DFT results

Crystal  Case  Theory  Remark  Strain energy with respect to the stress-free structure [meV per formula unit]  Mean of the two in-plane principal stresses (tension taken as positive) [GPa]
rutile phase of TiO2  (110) epilayer, biaxial strain -1%, SG Imma  DFT (PBEsol)  not checked against measurements  11.0  -5.9